According to r2SCAN, Cu2Nb3 [I4/mmm, No. 139] (on the lattice of V3Cu2) has a resistivity from phonons at 300 K (in the basal plane) of 14.88 μΩ cm, a resistivity from phonons at 300 K (along c) of 19.95 μΩ cm, an electron-phonon coupling constant λ of 0.818 and an electrons' mean free path at 300 K of 5.996 nm.
At the r2SCAN level, Sc2HfGa5 [I4mm] shows a resistivity from phonons at 300 K (in the basal plane) of 39.15 μΩ cm, a resistivity from phonons at 300 K (along c) of 55.70 μΩ cm, an electron-phonon coupling constant λ of 0.393 and an electrons' mean free path at 300 K of 5.143 nm.
According to r2SCAN, PtPd5 [P-6m2] has a resistivity from phonons at 300 K (in the basal plane) of 17.89 μΩ cm, a resistivity from phonons at 300 K (along c) of 27.29 μΩ cm and an electrons' mean free path at 300 K of 3.720 nm.
According to r2SCAN, GeInTi6 [P-6m2, No. 187] has a resistivity from phonons at 300 K (in the basal plane) of 144.2 μΩ cm, a resistivity from phonons at 300 K (along c) of 70.50 μΩ cm, an electron-phonon coupling constant λ of 0.469 and an electrons' mean free path at 300 K of 2.396 nm.